We ran HSE on a randomly mixed alloy of Ca$_{0.65}$Ba$_{0.35}$MoO$_4$ (space group I4$_1$/a, tetragonal) and found that its calculated band gap in the presence of spin-orbit coupling is 5.08 eV and its calculated E$_g$ bowing factor is 0.23 eV.

We ran HSE on a randomly mixed alloy of Pb$_{0.361}$Cd$_{0.639}$Se (space group P6$_3$mc, hexagonal) (remark: The cell didn't keep the structure that is given, since its atoms moved up to 1.8 Å from their sites, so its values are those of a distorted form) and found that its calculated band gap in the presence of spin-orbit coupling is 1.72 eV.

When a random alloy of Sc2S2.65Se0.35 (space group Fddd) is calculated with HSE, the calculated band gap in the presence of spin-orbit coupling is 1.84 eV, the calculated E$_g$^dir is 1.92 eV, the calculated E$_g$ bowing factor is 0.39 eV and the bowing parameter with spin-orbit coupling is 0.47 eV.

We ran HSE on a random alloy of Cu0.25Ag0.75AlSe2 (space group I-42d) and found that its calculated band gap in the presence of spin-orbit coupling is 2.18 eV and its calculated E$_g$ bowing factor is 0.47 eV.

We ran HSE on a randomly mixed alloy of Cu$_2$ZnSi$_{0.25}$Sn$_{0.75}$S$_4$ (space group Pmn2$_1$, orthorhombic) and found that its calculated band gap in the presence of spin-orbit coupling is 1.47 eV and its calculated E$_g$ bowing factor is 0.62 eV.

When a randomly mixed alloy of Cu$_2$ZnSi$_{0.375}$Ge$_{0.625}$S$_4$ (space group Pmn2$_1$, orthorhombic) is calculated with HSE, the calculated band gap in the presence of spin-orbit coupling is 2.01 eV and the calculated E$_g$ bowing factor is 0.43 eV.

We ran HSE on a random alloy of ZnSe0.745S0.255 (space group F-43m) and found that its calculated band gap in the presence of spin-orbit coupling is 2.50 eV and its calculated E$_g$ bowing factor is 0.35 eV.

We ran HSE on a randomly mixed alloy of Sc$_2$Te$_{0.312}$S$_{2.688}$ (space group Fddd, orthorhombic) and found that its calculated band gap in the presence of spin-orbit coupling is 1.37 eV, its calculated E$_g$^dir is 1.51 eV, its calculated E$_g$ bowing factor is 3.08 eV and its bowing parameter with spin-orbit coupling is 3.77 eV.